Simulation summary

crystal & space group & case & theory & remark & result \\
\hline
Mg3Al14O24 & Cm & Be on Al's site, site 2a at 0.67 0 0.67 & r²SCAN with HSE06 band edges & further charges may be stable & zero-phonon energy for electron capture at a centre of charge 0 4.49 eV; lattice relaxation energy for electron capture by the 0 charge state 1.54 eV; average phonon energy for electron capture in charge state 0 78 meV; Huang–Rhys factor (lower bound) for electron capture in the 0 charge state 19.8; classical barrier for nonradiative electron capture in the 0 charge state 1.40 eV; PL band maximum ħω_max for radiative capture of a CBM electron in charge state 0 2.94 eV \\
hexagonal BN & - & Zr hopping between interstitial positions, q = +2, unpaired electrons: 2 & r2SCAN & - & barrier to migration along the (0 0 1) plane 0.78 eV \\
B19′ ZrCu(001) slab & - & Zr termination above Cu & r2SCAN & - & WF 3.49 eV \\
monoclinic WO$_3$ & P2$_1$/c, monoclinic & interstitial Li atom & HSE06 & - & (+1/0) donor level above the valence band 2.90 eV; (+1/0) donor level below the conduction band 0.00 eV \\
Na3NdSc2Te6 & C2/m & Mg on Na's site, site 2a at 0 0 0 & r²SCAN+rVV10 with HSE06 band edges & 4f levels left out & (+1/0) donor level above the valence band 1.49 eV; (+1/0) donor level below the conduction band 0.03 eV \\
rhombohedral CdGa$_4$P$_4$S(01$\bar{1}$20) slab & R3m, rhombohedral & CdGa$_4$P$_4$ termination above S, from the bulk band edges & HSE06 & - & EA 3.37 eV \\
monoclinic Cu$_3$AsSe$_3$S(110) slab & Cm, monoclinic & Cu termination above Se and Cu and, on the other side, Se termination above Cu & r2SCAN & - & average surface energy of the two slab faces 0.40 J/m²; average of the principal surface stresses (mean of both faces, tension positive) 0.0 N/m \\
hexagonal Sr$_2$PtGa$_3$(10$\bar{1}$0) slab & P$\bar{6}$m2, hexagonal & a half-occupied layer of Ga termination above Pt (out of PtGa) and 2 Sr & r2SCAN & - & WF 3.80 eV \\
Y2Mo2O7 & I41/a & - & r²SCAN+U & - & calculated minimum direct energy gap 1.26 eV \\
BaGeSiS4 & P21/m & (001) surface, ending in 2 S over BaGeSi, from the bulk band edges & HSE06 & - & EA 2.65 eV \\
chalcopyrite In$_{0.5}$Ga$_{0.5}$Sb(101) slab & - & a half-occupied layer of Sb termination above Ga, from the bulk band edges & HSE06 & - & EA 4.14 eV \\
tetragonal Cr$_2$TeO$_6$(001) slab & P4$_2$/mnm, tetragonal & a half-occupied layer of TeO$_2$ termination above CrO$_2$ & r²SCAN+U & - & outward displacement of the outermost Te atoms relative to the slab centre -0.09 Å; outward displacement of the outermost O atoms relative to the slab centre -0.17 Å \\
triclinic C$_{12}$H$_{12}$BIN$_8$Pb(1$\bar{1}$1) slab & P$\bar{1}$, triclinic & H (out of BC$_3$NH$_3$) termination above C (out of C$_2$N$_2$H), H (out of NH), CH, H (out of PbCH$_2$), a half-occupied layer of N, PbCH (out of PbCH$_2$), C, C, N (out of NH), CN$_2$H (out of C$_2$N$_2$H), NH, C$_2$H, BC$_3$NH$_2$ (out of BC$_3$NH$_3$) and CN$_2$H$_2$I, from the bulk band edges & r²SCAN+rVV10 & - & EA 1.13 eV \\
wurtz-stannite Cu$_2$CdSiSe$_4$ & - & Si on the Cu site & r²SCAN with HSE06 band edges & further charges may be stable & (+3/+1) transition level above the valence band 0.28 eV; (+3/+1) transition level below the conduction band 1.29 eV; (+1/0) donor level above the valence band 1.45 eV; (+1/0) donor level below the conduction band 0.12 eV \\
rhombohedral Y$_2$CS(10$\bar{1}$1) slab & R$\bar{3}$m, rhombohedral & a half-occupied layer of S termination above Y & r2SCAN & - & surface energy per unit area 1.44 J/m² \\
cubic Ti$_4$ON$_3$ & Pm$\bar{3}$m, cubic & dilute Si impurity & r2SCAN & it replaces Ti & enthalpy of solution at saturation 3.56 eV; relaxation volume ΔV$_{rel}$ -2.4 Å³ per solute atom \\